Computed values

formula; case; theory; remark; result
non-crystalline In-Zn oxide of metal composition In:Zn = 1:5; metal with a share of the trapped electrons at an O vacancy (charge 0); HSE06 on r²SCAN geometries; "such values missed their lab check, which had only other elements; a learned potential made the glass; some sites may ionize in a larger cell; some sites include a lasting rearrangement of the glass"; "mean absolute ¹¹⁵In NQCC (C_Q) for 11 sites occupied by In 220 MHz; unsigned quadrupolar coupling C_Q of the ¹¹⁵In nucleus, lowest value among 11 sites where the species is In 81 MHz; ¹¹⁵In quadrupole coupling e²qQ/h (C_Q), largest magnitude among 11 sites occupied by In 369 MHz; 1σ scatter of absolute ¹¹⁵In C_Q values over 11 sites occupied by In 107 MHz; mean abs(C_Q) of ¹¹⁵In bonded to 3 O (5 sites) 305 MHz; mean abs(C_Q) of ¹¹⁵In bonded to 4 O (5 sites) 153 MHz"
non-crystalline In-Ga oxide of metal composition In:Ga = 1:1; metal with a share of the trapped electrons at an O vacancy (charge 0); HSE06 on r²SCAN geometries; "such values missed their lab check, which had only other elements; a learned potential made the glass; some sites may ionize in a larger cell; some sites aren't minima in HSE06; some sites include a lasting rearrangement of the glass"; mean abs(C_Q) of ¹¹⁵In bonded to 5 O (7 sites) 215 MHz